crystal & symmetry & functional & remark & magnetization M [μB/atom] \\
\hline
Li5Mn6O12 & P1 & r²SCAN & - & 0.00 \\
rhombohedral Ir$_3$MnCa$_2$ & R-3m & r²SCAN & - & 0.00 \\
cubic Al$_{16}$Pd$_7$Sc$_6$ & Fm-3m & r2SCAN+rVV10 & the magnetic order is undecided & 0.12 \\
Sr2ThO4 & Pbam & PBEsol & - & 0.00 \\